{"formula": "Al3Ni2", "sg": "P-3m1", "case": "randomly placed Al vacancies, c = 12.0/100 per lattice site, or 20% relative to Al sites only", "xc": "PBEsol", "remark": "the lattice partly rebuilt itself on relaxing; a cell changed shape, which a film might not allow", "shortest Ni–Ni distance [Å]": 2.34, "closest Ni···Al contact [Å]": 2.28, "shortest Al–Al distance [Å]": 2.51}